DFT results

Crystal	Space group	Case	Theory	Remark	Result
Zr3S4Te2	P3m1	neutral v_Zr center (site 3 of 3), 36 atoms per supercell, pure elements as reference	TM	doubtful: it includes the strain energy of another functional's geometry	defect formation energy 4.8 eV
Ti2Rh4Ni2B	I4/mmm	(101) surface, 8.8 Å film	DFT (PBEsol)	-	E_vac − EF 5.3 eV
PdIn	Pm-3m	Mn_Pd center, 1 out of 16	MS-B86bl	-	DOS within ~0.4 eV of EF 0.376 states/eV per atom; spin polarisation of the electronic states near the Fermi level -11.68 %; maximum spin magnetic moment on a single atom 3.807 μ_B
Y5Ir4Ni	P4/mmm	-	SevenNet-l3i5 (machine-learned potential)	-	volume per atom 20 Å^3/atom
PtSnNb2S8	-	neutral S vacancy (site 1 of 8) in a sheet, 36-atom cell, from the pure elements	r²SCAN+SOC	doubtful: it includes the strain energy of another functional's geometry	defect formation energy 1.7 eV
Pd5Sn	Cmmm	neutral v_Pd center (site 3 of 3), 36-atom supercell, Pd-rich conditions	PET-OMat-S (machine-learned potential)	-	defect formation energy 1.2 eV
YNbN2O	Pmc2_1	-	LAK	doubtful	me* 1.19 m0
calcium metagermanate perovskite	Pnma	Sr_Ca center, 1 out of 8	OFR2	-	theoretical largest Eg near the Fermi energy 2.163 eV; theoretical energy gap between occupied and unoccupied states 2.163 eV
Ta5W4(110) surface	I4/mmm	20.5 Å slab	DFT (PBEsol)	-	E_vac − EF 4.9 eV
Zr4Ta2C5	C2/m	S_C center (site 2 of 3), 1 out of 15	r2SCAN meta-GGA	-	DOS within ~0.4 eV of EF 0.285 states/eV per atom
Ti6CoCu(100) surface	I4/mmm	6.3 Å slab	r2SCAN meta-GGA	-	surface energy 1.9 J/m2
Fe7Co2PtNi4	P2/m	Cu_Co center, 1 out of 4	r2SCAN meta-GGA	-	DOS within ~0.4 eV of EF 0.663 states/eV per atom; spin polarisation of the electronic states near the Fermi level -60.39 %; total spin moment ms of the cell 52.09 μ_B; maximum spin magnetic moment on a single atom 3.068 μ_B
InGa6As6Sb	Cm	-	HSEsol	-	theoretical energy gap between occupied and unoccupied states 0.199 eV
Ca2AuO2Br(11-20) surface	R-3m	3.8 Å slab	WC	doubtful: it includes the strain energy of another functional's geometry	surface energy 0.8 J/m2
SrPd2P4(100) surface	I4/mmm	10.3 Å slab	DFT (PBEsol)	doubtful	E_vac − EF 4.5 eV
MnNiS4	Imma	-	HSE06 hybrid DFT	not the ground state	DOS within ~0.4 eV of EF 0.085 states/eV per atom; spin polarisation of the electronic states near the Fermi level 63.33 %; maximum spin magnetic moment on a single atom 3.392 μ_B
Sr4IrPd(001) surface	C2/c	12.8 Å slab	HSE06 hybrid DFT	-	E_vac − EF 2.5 eV
CsK2OsO4	I-4m2	(100) surface, 16.0 Å film	DFT (PBEsol)	-	surface energy 0.4 J/m2
PtPd4InGe	P4/mmm	Ag_Pt center, 1 out of 4	r²SCAN+rVV10	-	ΔE_sub 0.1 eV
LiYbCu2P2(10-10) surface	P-3m1	13.6 Å slab	r2SCAN meta-GGA	doubtful	E_vac − EF 4.9 eV
CsBeCl3(110) surface	C2/m	14.0 Å slab	HSE06 hybrid DFT	-	theoretical direct band gap 6.561 eV
AlVO4 (aluminium vanadate)	Cmcm	(110) surface plane, 9.1 Å slab	r2SCAN meta-GGA	-	valence band maximum below the vacuum level 8.1 eV
YScPd4Sn2(11-20) surface	R-3m	4.6 Å slab	HSE06 hybrid DFT	doubtful: it includes the strain energy of another functional's geometry	surface energy 1.1 J/m2
K2LiBO3	C2	neutral v_O center (site 2 of 3), 28-site supercell	r2SCAN meta-GGA	-	average outward displacement of the defect's nearest neighbors -0.006 angstrom; largest displacement magnitude among host-lattice atoms 0.157 angstrom